First-principles data

| crystal | space group | system | method | lattice constant a [Å] | lattice constant c [Å] | mean distance from the doped site to its 4 nearest neighbours [Å] | change in volume per atom [%] |
|---|---|---|---|---|---|---|---|
| CuPt-ordered Ga2PAs | R3m | S substituting for P, 25% S | GGA-PBE | 4.015 | 19.57 | 2.507 | 2.319 |